Calculated properties

Calculations on N3 Nb1 Si1 [C2/m] with r²SCAN yield a computed bandgap energy of 0.51 eV.
Calculations on Al2 C5 Li2 N10 Zn1 [C222] with DD-RSH-CAM with spin-orbit coupling yield a computed bandgap energy of 6.90 eV.
Calculations on O4 Se1 Zr1 [Pnma] with r2SCAN+D4 yield a computed bandgap energy of 4.18 eV.
With HSE, we obtain for Ge1 Te3 Y1 [Cmc21] a computed bandgap energy of 1.27 eV.